Computed values

formula & symmetry & system & functional & remark & electron band mass [mₑ] \\
\hline
Rb2GeClIBr2 & Immm & - & rSCAN & - & 0.12 \\
Sb$_{6}$S$_{4}$Se$_{2}$Te$_{3}$ & Cm, No. 8 & - & HSE06+D3(BJ) & - & 0.19 \\
Sc$_{2}$Sb$_{2}$SeS$_{5}$ & Pm, No. 6 & - & DFT-LDA & - & 0.78 \\
Y$_{2}$Ga$_{3}$ScN$_{6}$ & C2, No. 5 & - & GLLB-SC & - & 0.24 \\
BaCa2MgSi2O8 & P-3 & - & AM05 & - & 0.41 \\
Cu$_{4}$C$_{4}$N$_{4}$SeS$_{3}$ & Cm, No. 8 & - & DFT (PBEsol) & doubtful & 0.82 \\
Cs$_{3}$Rb$_{2}$AuBi$_{2}$ & R$\bar{3}$m, No. 166 & - & r2SCAN meta-GGA & - & 0.18 \\
ScTeI & Pmmn & sheet, 1 layer & HSE06+D3 & doubtful & 0.46 \\
Rb2TeBr4I2 & I4/m & - & r2SCAN meta-GGA & - & 0.54 \\
CaZnAs & C2/m, No. 12 & - & HSE12s & - & 0.39 \\
LaAuO & R$\bar{3}$m, No. 166 & - & r2SCAN+D3(BJ)-ATM & - & 0.68 \\
Rb2CaZn2Se4 & C2/m & - & r2SCAN+rVV10 & - & 0.24 \\
Mg$_{2}$HgZnSe$_{4}$ & I$\bar{4}$2m, No. 121 & - & HSE06 hybrid DFT & - & 0.15 \\
Y$_{2}$Ga$_{2}$ICl$_{7}$ & P1, No. 1 & - & rVV10 & doubtful & 1.25 \\
WMo$_{4}$S$_{4}$Se$_{6}$ & Cm, No. 8 & atomically thin sheet, 1L & r2SCAN+D3(BJ) & - & 0.46 \\
sodium zirconium chloride & R$\bar{3}$, No. 148 & atomically thin sheet, 1L & r2SCAN+D3(BJ) & doubtful & 2.68 \\
zirconium diselenide & P6$_{3}$mc, No. 186 & - & HSE06+D3 & - & 0.56 \\
LaH$_{2}$I & R$\bar{3}$m, No. 166 & atomically thin sheet, 2 layers thick & rVV10 & - & 1.55 \\
Sc$_{2}$AsPO$_{8}$ & Amm2, No. 38 & - & DFT-LDA & - & 0.89 \\
Lu$_{2}$S$_{3}$O & Cm, No. 8 & - & DFT (PBEsol) & - & 0.64 \\
NaTaBr$_{6}$ & C2/m, No. 12 & - & SG4 & doubtful & 1.36 \\
Be2SnSiSbAs3 & P1 & - & HSE06 hybrid DFT & - & 0.28 \\
lead orthogermanate & Fddd, No. 70 & - & BEEF-vdW & - & 0.57 \\
germanium diiodide & P6$_{3}$mc, No. 186 & - & rVV10 & - & 0.28 \\